Computed values

| Formula | System | Method | Remark | Result |
|---|---|---|---|---|
| reaction Si(OH)(NH2)2(N(SiH3)2) + H2O = Si(OH)2(NH2)2 + SiH3(NHSiH3) (aqueous, as written) | un-ionized molecules at 1 M in pure water, without explicit solvation | r2SCAN-D4/SMD//B3LYP-D4 | checked against only a few measurements | Gibbs free energy change for the reaction at 25 °C -42.3 kJ/mol |
| the aqueous reaction HF + Si(OH)4 → H2O + SiF(OH)3 | undissociated molecules at 1 mol/L in pure water, no explicit solvent | PBE0-D3(BJ)/SMD//B3LYP-D4 | checked against only a few measurements; the continuum hydrates HF too weakly | Gibbs free energy change for the reaction at 25 °C -32.8 kJ/mol |
| H2O + Ge(OH)(GeH3)3 → GeH4 + Ge(OH)2(GeH3)2 (in water) | un-ionized molecules at 1 M in pure water, without explicit solvation | r2SCAN-D4/SMD//B3LYP-D4 | checked against only a few measurements | Gibbs free energy change for the reaction at 25 °C -11.3 kJ/mol |
| the aqueous reaction SiH2F2 + H2O → SiHF2(OH) + H2 | undissociated molecules at 1 mol/L in pure water, no explicit solvent | ωB97M-V/C-PCM//B3LYP-D4 | checked against only a few measurements | Gibbs free energy change for the reaction at 25 °C -104.1 kJ/mol |
| HF + SiF2(CH2SiH3)2 → SiH3(CH3) + SiF3(CH2SiH3) (in water) | un-ionized molecules at 1 M in pure water, without explicit solvation | ωB97M-V/SMD//B3LYP-D4 | checked against only a few measurements; the continuum hydrates HF too weakly | Gibbs free energy change for the reaction at 25 °C -121.1 kJ/mol; electronic reaction energy ΔE -115.8 kJ/mol |
| H2O2 + SiH(GeH3)2(SiH3) → H2O + SiH(GeH3)(SiH3)(OGeH3) (in water) | un-ionized molecules at 1 M in pure water, without explicit solvation | LC-ωPBE-D3(BJ)/SMD//B3LYP-D4 | checked against only a few measurements | Gibbs free energy change for the reaction at 25 °C -400.0 kJ/mol |
| aqueous reaction H2O + [PH(O)2(OPH(O)2)]²⁻ → [PH(O)2(OH)]⁻ + [PH(O)2(OH)]⁻ | un-ionized molecules at 1 M in pure water, without explicit solvation | ωB97M-V/SMD//B3LYP-D4 | checked against only a few measurements; continuum solvation is poor at so high a charge | Gibbs free energy change for the reaction at 25 °C -12.5 kJ/mol; electronic reaction energy ΔE 1.8 kJ/mol |
| the aqueous reaction CH3C(O)OOH + Ge(OH)(GeH3)3 → CH3COOH + Ge(OH)(GeH3)2(OGeH3) | undissociated molecules at 1 mol/L in pure water, no explicit solvent | ωB97M-V/SMD//B3LYP-D4 | checked against only a few measurements | Gibbs free energy change for the reaction at 25 °C -367.2 kJ/mol; electronic reaction energy ΔE -372.5 kJ/mol |
| reaction of Ge(OH)3(OGeF(OH)2) with HF in water to yield GeF2(OH)2 and Ge(OH)4 | un-ionized molecules at 1 M in pure water, without explicit solvation | DLPNO-CCSD(T)/CBS//B3LYP-D4 plus ωB97M-V/SMD solvation | checked against only a few measurements; the continuum hydrates HF too weakly | Gibbs free energy change for the reaction at 25 °C -17.6 kJ/mol |
| the aqueous reaction HF + SiF(GeH3)3 → SiF2(GeH3)2 + GeH4 | undissociated molecules at 1 mol/L in pure water, no explicit solvent | r2SCAN-D4/SMD//B3LYP-D4 | checked against only a few measurements; the continuum hydrates HF too weakly | Gibbs free energy change for the reaction at 25 °C -114.2 kJ/mol |
| HCl + Te(GeH3)(GeH2OH) → TeH(GeH3) + GeH2Cl(OH) (in water) | un-ionized molecules at 1 M in pure water, without explicit solvation | ωB97M-V/SMD//B3LYP-D4 | checked against only a few measurements | Gibbs free energy change for the reaction at 25 °C -23.4 kJ/mol; electronic reaction energy ΔE -13.2 kJ/mol |
| the aqueous reaction H8N4Si2 (SMILES N[Si]1(N)N[SiH2]N1) + H3PO4 → Si(NH2)2(NHSiH2NH2)(OP(O)(OH)2) | undissociated molecules at 1 mol/L in pure water, no explicit solvent | DLPNO-CCSD(T)/CBS//B3LYP-D4 plus ωB97M-V/SMD solvation | checked against only a few measurements | Gibbs free energy change for the reaction at 25 °C -124.7 kJ/mol |
| CH3C(O)OOH + SiH(GeH3)2(SiH3) → CH3COOH + Si(OH)(GeH3)2(SiH3) (in water) | un-ionized molecules at 1 M in pure water, without explicit solvation | PBE0-D3(BJ)/SMD//B3LYP-D4 | checked against only a few measurements | Gibbs free energy change for the reaction at 25 °C -389.6 kJ/mol |
| the aqueous reaction H2O + Sc(OH)2(OSc(OH)2(H2O))(H2O) → Sc(OH)3(H2O) + Sc(OH)3(H2O) | undissociated molecules at 1 mol/L in pure water, no explicit solvent | PBE0-D3(BJ)/SMD//B3LYP-D4 | checked against only a few measurements | Gibbs free energy change for the reaction at 25 °C 41.7 kJ/mol |
| CH3C(O)OOH + Si(GeH3)3(OSiH3) → CH3COOH + Si(GeH3)2(OGeH3)(OSiH3) (in water) | un-ionized molecules at 1 M in pure water, without explicit solvation | DLPNO-CCSD(T)/CBS//B3LYP-D4 plus ωB97M-V/SMD solvation | checked against only a few measurements | Gibbs free energy change for the reaction at 25 °C -452.8 kJ/mol |
| aqueous-phase reaction of Si(CH3)3(NHSiH3) with H3PO4 to form Si(CH3)3(OP(O)(OH)2) and SiH3(NH2) | un-ionized molecules at 1 M in pure water, without explicit solvation | DLPNO-CCSD(T)/CBS//B3LYP-D4 plus ωB97M-V/SMD solvation | checked against only a few measurements | Gibbs free energy change for the reaction at 25 °C -48.2 kJ/mol |
| aqueous-phase reaction of H2SO4 with Si(OH)3(OSiH3) to form Si(OH)3(OS(O)2(OH)) and SiH3(OH) | un-ionized molecules at 1 M in pure water, without explicit solvation | r2SCAN-D4/SMD//B3LYP-D4 | checked against only a few measurements | Gibbs free energy change for the reaction at 25 °C 19.0 kJ/mol |
| the aqueous reaction H2O2 + In(OH)2(OInF(OH)(H2O))(H2O) → InF(OH)(OOH)(H2O) + In(OH)3(H2O) | undissociated molecules at 1 mol/L in pure water, no explicit solvent | LC-ωPBE-D3(BJ)/SMD//B3LYP-D4 | checked against only a few measurements | Gibbs free energy change for the reaction at 25 °C 53.0 kJ/mol |
| the aqueous reaction Si(OH)2(CH3)2 + HF → SiF(OH)(CH3)2 + H2O | undissociated molecules at 1 mol/L in pure water, no explicit solvent | r2SCAN-D4/SMD//B3LYP-D4 | checked against only a few measurements; the continuum hydrates HF too weakly | Gibbs free energy change for the reaction at 25 °C -44.8 kJ/mol |
| the aqueous reaction CH3C(O)OOH + Si(SiH3)4 → CH3COOH + Si(SiH3)3(OSiH3) | undissociated molecules at 1 mol/L in pure water, no explicit solvent | ωB97M-V/C-PCM//B3LYP-D4 | checked against only a few measurements | Gibbs free energy change for the reaction at 25 °C -468.4 kJ/mol |
| HF + Si(SiH3)(OSiH3)3 → SiF(OSiH3)3 + SiH4 (in water) | un-ionized molecules at 1 M in pure water, without explicit solvation | LC-ωPBE-D3(BJ)/SMD//B3LYP-D4 | checked against only a few measurements; the continuum hydrates HF too weakly | Gibbs free energy change for the reaction at 25 °C -140.6 kJ/mol |
| H2O2 + In(OH)2(NH2)(H2O) → In(OH)2(ONH2)(H2O) + H2O (in water) | un-ionized molecules at 1 M in pure water, without explicit solvation | PBE0-D3(BJ)/SMD//B3LYP-D4 | checked against only a few measurements | Gibbs free energy change for the reaction at 25 °C -73.2 kJ/mol |
| HF + GeH2(SiH3)2 → GeH2F(SiH3) + SiH4 (in water) | un-ionized molecules at 1 M in pure water, without explicit solvation | PBE0-D3(BJ)/SMD//B3LYP-D4 | checked against only a few measurements; the continuum hydrates HF too weakly | Gibbs free energy change for the reaction at 25 °C -17.0 kJ/mol |
| the aqueous reaction Si(CH3)(OSiH3)3 + HF → SiF(CH3)(OSiH3)2 + SiH3(OH) | undissociated molecules at 1 mol/L in pure water, no explicit solvent | PBE0-D3(BJ)/SMD//B3LYP-D4 | checked against only a few measurements; the continuum hydrates HF too weakly | Gibbs free energy change for the reaction at 25 °C -27.9 kJ/mol |
| the aqueous reaction H2O2 + H14OSi9 (SMILES O[Si]12[SiH2][SiH]3[SiH2][SiH]([SiH2][SiH]1[SiH2]3)[SiH2]2) → H2O + H14O2Si9 (SMILES O[Si]12O[SiH2][SiH]3[SiH2][SiH]([SiH2][SiH]1[SiH2]3)[SiH2]2) | undissociated molecules at 1 mol/L in pure water, no explicit solvent | DLPNO-CCSD(T)/CBS//B3LYP-D4 plus ωB97M-V/SMD solvation | checked against only a few measurements | Gibbs free energy change for the reaction at 25 °C -513.6 kJ/mol |
| reaction of Sn(OH)3(OSn(OH)3) with HF in water to yield SnF(OH)3 and Sn(OH)4 | un-ionized molecules at 1 M in pure water, without explicit solvation | DLPNO-CCSD(T)/CBS//B3LYP-D4 plus ωB97M-V/SMD solvation | checked against only a few measurements; the continuum hydrates HF too weakly | Gibbs free energy change for the reaction at 25 °C -28.8 kJ/mol |
| reaction SiF3(OSi(OSiH3)3) + H2O = SiF3(OH) + Si(OH)(OSiH3)3 (aqueous, as written) | un-ionized molecules at 1 M in pure water, without explicit solvation | ωB97M-V/C-PCM//B3LYP-D4 | checked against only a few measurements | Gibbs free energy change for the reaction at 25 °C -4.5 kJ/mol |
| HCl + GaCl2(PH2)(H2O) → PH3 + GaCl3(H2O) (in water) | un-ionized molecules at 1 M in pure water, without explicit solvation | LC-ωPBE-D3(BJ)/SMD//B3LYP-D4 | checked against only a few measurements | Gibbs free energy change for the reaction at 25 °C -67.6 kJ/mol |
| H2O + SiH(OH)3 → Si(OH)4 + H2 (in water) | un-ionized molecules at 1 M in pure water, without explicit solvation | ωB97M-V/SMD//B3LYP-D4 | checked against only a few measurements | Gibbs free energy change for the reaction at 25 °C -88.4 kJ/mol; electronic reaction energy ΔE -77.0 kJ/mol |
| H3PO4 + Si(OH)3(CH2SiH3) reaction leading to SiH3(CH3) + Si(OH)3(OP(O)(OH)2) in an aqueous medium | un-ionized molecules at 1 M in pure water, without explicit solvation | ωB97M-V/C-PCM//B3LYP-D4 | checked against only a few measurements | Gibbs free energy change for the reaction at 25 °C -96.1 kJ/mol |
| formation of P(O)(OH)2(OGe(OH)3) and Ge(OH)4 from H3PO4 and Ge(OH)3(OGe(OH)3) in water | un-ionized molecules at 1 M in pure water, without explicit solvation | r2SCAN-D4/SMD//B3LYP-D4 | checked against only a few measurements | Gibbs free energy change for the reaction at 25 °C -0.5 kJ/mol |
| the aqueous reaction H2O2 + Sn(OH)3(OIn(OH)2(H2O)) → Sn(OH)3(OOH) + In(OH)3(H2O) | undissociated molecules at 1 mol/L in pure water, no explicit solvent | DLPNO-CCSD(T)/CBS//B3LYP-D4 plus ωB97M-V/SMD solvation | checked against only a few measurements | Gibbs free energy change for the reaction at 25 °C 22.5 kJ/mol |